With r²SCAN, we obtain for Hf replacing Zr (HfZr) in Pt1 Si2 Zr2 (C2/m, No. 12) (1/14 substitution) a lattice constant a of 6.592 Å, a lattice constant b of 8.256 Å, a lattice constant c of 3.794 Å, a mean distance from the doped site to its 15 nearest neighbours of 3.087 Å and a change in volume per atom of -0.204 %.
Calculations on O5 Rb1 Sr2 Ta1 (Immm, No. 71) with HSE06 yield a volume of 16.1 Å³/atom.
With HSE06, we obtain for the (100) surface of Ru2Si (C2/m) (19.4 Å film) a calculated band gap of 0.00 eV.
With GGA-PBEsol, we obtain for rubidium hexaiodopalladate (I4/m, No. 87) (remark: doubtful: it relaxed to a cell whose proportions differ from the given one's by over 8%) an energy of formation of -0.99 eV/atom.
Calculations on Pd10 S1 Se1 (P-1, No. 2) with PET-OMat-S (machine-learned potential) (remark: doubtful: the cell and its end members may not have kept one structure) yield an energy of mixing from Pd5Se and Pd5S in the C2/m structure of 1.202 meV/atom.
Calculations on a (11-20) film of BaAuGe (about 9 Å thick (on the ordered crystal's own axes), with La for the outermost Ba) with TM yield a density of states within about 0.2 eV of the Fermi level of 0.778 states/eV per atom.
With r²SCAN, we obtain for Ga replacing Si (GaSi) in Mg1 Rh1 Ru1 Si1 (F-43m, No. 216) (1/8 substitution) a density of states within about 0.4 eV of the Fermi level of 0.388 states/eV per atom.
With PBEsol+DMFT, we obtain for Fe3Ni4Ga (I4/mmm) a largest lasting moment of a d shell in the paramagnet of 2.142 μB and a largest instantaneous moment of a d shell of 2.531 μB.
Calculations on a Fe4 Mn1 Ni5(1 1 0) slab (P4/m, No. 83) (11.7 Å thick) with GGA-PBEsol yield a work function of 4.33 eV.
With r²SCAN, we obtain for P replacing N (PN) (site 2 of 5) in N8 Ti3 Zr5 (P4/mmm, No. 123) (with 6.25% phosphorus) a lattice constant a of 3.215 Å, a lattice constant c of 18.04 Å, a mean distance from the doped site to its 6 nearest neighbours of 2.344 Å and a change in volume per atom of 3.977 %.
With HSE06, we obtain for Fe replacing Mn (FeMn) in a sheet of Co1 Mn2 O6 (with 16.7% iron) (remark: not the ground state) a net spin moment of the cell of 19.99 μB and a largest spin moment on one atom of 3.033 μB.
Calculations on a Ni1 P3 Si2(1 0 0) slab (Imm2, No. 44) (3.5 Å thick) with r2SCAN+rVV10 yield a work function of 5.37 eV.
With HSE06, we obtain for Cu replacing Pb (CuPb) in Bi2 Pb2 Se5 (P-3m1, No. 164) (1/8 substitution) a calculated gap between filled and empty levels of 0.000 eV.
With GGA-PBEsol, we obtain for an In2 Ta1 Ti3(1 1 0) slab (P4/mmm, No. 123) (7.0 Å thick) a work function of 4.38 eV.
Calculations on the (010) surface of CoCrP2 (P21/m) (9.2 Å film) with r²SCAN yield a density of states within about 0.2 eV of the Fermi level of 0.529 states/eV per atom, a spin polarisation near the Fermi level of -12.27 % and a largest spin moment on one atom of 2.149 μB.
With HSE06, we obtain for a Cu6 Hf1 Zr1(11-20) slab (R-3, No. 148) (7.4 Å thick) a work function of 4.60 eV.
Calculations on Au1 Co2 Cu2 Hf3 (Ama2, No. 40) with GGA-PBEsol yield an energy of formation of -0.35 eV/atom.
Calculations on Cu1 O3 Y1 (Pnma, No. 62) with DD-RSH-CAM (remark: doubtful: the cells may be in different spin or electronic states, so their differences needn't come from the stated change) yield a calculated widest gap near the Fermi level of 2.292 eV and a calculated gap between filled and empty levels of 2.292 eV.
With r²SCAN, we obtain for AuAlS2 (P2/c) a calculated band gap of 0.93 eV.
Calculations on a Cu3 O6 Sr2 Y1(1 0 1) slab (P4/mmm, No. 123) (3.6 Å thick) with GGA-PBEsol yield a surface energy of 0.91 J/m2.
Calculations on a Co1 Mo1 Ni2(0 0 1) slab (Cmcm, No. 63) (8.3 Å thick) with HSE06 (remark: doubtful: it includes the strain energy of another functional's geometry) yield a surface energy of 2.49 J/m2.
Calculations on a Ca1 N3 Ti2(0 1 0) slab (Immm, No. 71) (8.3 Å thick) with LDA yield a density of states within about 0.2 eV of the Fermi level of 0.340 states/eV per atom.
Calculations on Co replacing Ni (CoNi) in Ni1 Sb1 Sn1 (Pmn21, No. 31) (1/8 substitution) with HSE06 yield a density of states within about 0.4 eV of the Fermi level of 0.276 states/eV per atom.
Calculations on Ni replacing Co (NiCo) in Co1 Fe5 Pt4 (Pmmm, No. 47) (1/4 substitution) with r2SCAN+rVV10 (remark: doubtful: it includes the strain energy of another functional's geometry) yield a substitution energy of -0.24 eV.